Simulation summary

| Compound | Case | Method | Remark | Result |
|---|---|---|---|---|
| single N-for-O substitution in a low-density model of amorphous InGaZnO4 at 5.24 g/cm³ | at an O site originally bonded to Ga at 1.82 Å, Ga at 1.89 Å, Zn at 2.03 Å | DFT-r2SCAN | a learned potential made the glass; not checked against measurements, and a related check on crystals missed; a single hole may be bound too weakly; one site in one model; the holes would rather be in the valence band | (0/1+) defect level below the bottom of the conduction band 1.35 eV; (0/1+) defect level above the top of the valence band -0.11 eV |
| Cl occupying the oxygen site in amorphous 10:1:1 In-Ga-Zn oxide | at an O site originally bonded to Ga at 1.86 Å, In at 2.18 Å, In at 2.24 Å, In at 2.28 Å | HISS | a learned potential made the glass; not checked against measurements; one site in one model; the ion has left its site, so it's more like an interstitial near a neutral vacancy; includes a lasting rearrangement of the glass | (1-/1+) defect level below the bottom of the conduction band -0.20 eV |
| (O2)_i in amorphous In–Ga–Zn–O (In:Ga:Zn = 4:1:1) | at a site beside a void where it rests at charge 0 as a triplet O2 molecule, with O bonded to no metal, and O bonded to In at 2.59 Å | DFT-r2SCAN | a learned potential made the glass; not checked against measurements, and a related check on crystals missed; one site in one model | (2-/0) defect level below the bottom of the conduction band 0.26 eV; (1-/0) defect level below the bottom of the conduction band 0.49 eV; (2-/1-) defect level below the bottom of the conduction band 0.02 eV |
| STHs (O-O peroxide defect, q = +2) in a-In-Ga-O (In/Ga = 1/5) | on atoms within a few Å of an O site at the top of the valence band, originally bonded to Ga at 1.77 Å, Ga at 1.81 Å | DFT-r2SCAN | a learned potential made the glass; not checked against measurements, and a related check on crystals missed; one site in one model; the holes would rather be in the valence band | (0/2+) defect level below the bottom of the conduction band 1.75 eV; (0/2+) defect level above the top of the valence band -0.08 eV |
| amorphous In-Zn-O (In:Zn = 1:5) containing one interstitial O2 molecule | at a site beside a void where it rests at charge -1 as a superoxide ion, with O bonded to Zn at 2.11 Å, Zn at 2.12 Å, and O bonded to Zn at 2.22 Å | HISS | a learned potential made the glass; not checked against measurements, and a related check on crystals missed; one site in one model | (2-/1-) defect level below the bottom of the conduction band 0.64 eV |
| Cl occupying the oxygen site in amorphous 1:3:6 In-Ga-Zn oxide | at an O site originally bonded to Ga at 1.84 Å, Zn at 1.99 Å, Zn at 2.01 Å, Zn at 2.07 Å | DFT-r2SCAN | a learned potential made the glass; not checked against measurements; one site in one model; in a larger cell the conduction band may take its electrons | (1-/1+) defect level below the bottom of the conduction band -0.82 eV |
| N occupying the oxygen site in amorphous 2:1:2 In-Ga-Zn oxide | at an O site originally bonded to Zn at 1.96 Å, In at 2.10 Å, In at 2.18 Å, In at 2.33 Å | DD-PBE0 | a learned potential made the glass; not checked against measurements, and a related check on crystals missed; a single hole may be bound too weakly; one site in one model; may include the glass's own relaxation | (1-/0) defect level below the bottom of the conduction band 0.86 eV; (1-/0) defect level above the top of the valence band 2.37 eV |
| O-O dimer formed by self-trapped holes (peroxide, defect charge +2) in an amorphous oxide with cation ratio In:Ga:Zn = 3:2:1 | on atoms within a few Å of an O site at the top of the valence band, originally bonded to Ga at 1.80 Å, Zn at 2.03 Å, In at 2.11 Å | DFT-HSE06 | a learned potential made the glass; not checked against measurements, and a related check on crystals missed; one site in one model | (0/2+) defect level below the bottom of the conduction band 1.68 eV; (0/2+) defect level above the top of the valence band 0.50 eV |
| an interstitial O2 molecule in amorphous In2O3 | at a site beside a void where it rests at charge 0 as a triplet O2 molecule, with O bonded to In at 2.50 Å, and O bonded to no metal | DD-PBE0 | a learned potential made the glass; not checked against measurements, and a related check on crystals missed; one site in one model | (1-/0) defect level below the bottom of the conduction band 1.35 eV |
| (O2)_i in amorphous In–Ga–Zn–O (In:Ga:Zn = 1:3:2) | at a site beside a void where it rests at charge 0 as a triplet O2 molecule, with O bonded to no metal, and O bonded to no metal | DD-PBE0 | a learned potential made the glass; not checked against measurements, and a related check on crystals missed; one site in one model | (2-/0) defect level below the bottom of the conduction band 1.46 eV; (1-/0) defect level below the bottom of the conduction band 1.55 eV; (2-/1-) defect level below the bottom of the conduction band 1.38 eV |
| N on O's site in amorphous In-Ga oxide (In:Ga = 1:2) | at an O site originally bonded to Ga at 1.84 Å, Ga at 1.88 Å, In at 2.17 Å | DFT-r2SCAN | a learned potential made the glass; not checked against measurements, and a related check on crystals missed; the RPA puts such levels lower in energy; one site in one model; includes a lasting rearrangement of the glass | (1-/1+) defect level below the bottom of the conduction band 0.74 eV |
| oxygen interstitial (O_i) in amorphous Ga2O3 | at a site where it rests at charge 0 as a peroxide ion, with O bonded to Ga at 1.88 Å, Ga at 2.08 Å, and O bonded to Ga at 1.88 Å, Ga at 2.01 Å | DFT-HSE06 | a learned potential made the glass; not checked against measurements, and a related check on crystals missed; a single hole may be bound too weakly; one site in one model; a lower form of another sort isn't counted | (1-/0) defect level below the bottom of the conduction band 1.48 eV; (2-/1-) defect level below the bottom of the conduction band 2.35 eV; (1-/0) defect level above the top of the valence band 2.20 eV; (2-/1-) defect level above the top of the valence band 1.32 eV |